amorphous HfO₂ surface bearing 6.7 OH groups per nm², reaction O-[C3H9Si]* + Hf(NMe2)4 → O-Hf(NMe2)3* + [C3H9Si]NMe2 (Hf(NMe2)4 = tetrakis(dimethylamido)hafnium) at a full inhibitor layer of (dimethylamino)trimethylsilane (bound by SiMe3(NMe2) + H* → SiC3H9* + C2H7N; 2.5 per nm²), less one molecule per cell,, 1.19 nm² supercell, gas pressure 10 Pa; transition-state theory on optB88-vdW//r²SCAN+rVV10 (remark: not checked against measurements; from a constrained structure, not a true saddle; one patch of a glass that a learned potential made; other bonds change too; with estimated vibrations); log10 of the net rate per site in s⁻¹ at 150 °C, ignoring competing reactions: -12.6; log10 of the net rate per site in s⁻¹ at 250 °C, ignoring competing reactions: -11.6; log10 of the net rate per site in s⁻¹ at 350 °C, ignoring competing reactions: -10.9
5-layer stack of BN in Ab Bc Cb Ac Ca stacking, stacking written from the bottom layer up, anion sites capitalized; rev-vdW-DF2 (remark: not checked against measurements); ⟨φ⟩_2 − ⟨φ⟩_1 (layer averages of the electrostatic potential at the atoms, numbered from the lowest layer): 160.9 mV; ⟨φ⟩_3 − ⟨φ⟩_2 (layer averages of the electrostatic potential at the atoms, numbered from the lowest layer): 1.5 mV; ⟨φ⟩_4 − ⟨φ⟩_3 (layer averages of the electrostatic potential at the atoms, numbered from the lowest layer): -137.7 mV; ⟨φ⟩_5 − ⟨φ⟩_4 (layer averages of the electrostatic potential at the atoms, numbered from the lowest layer): -30.6 mV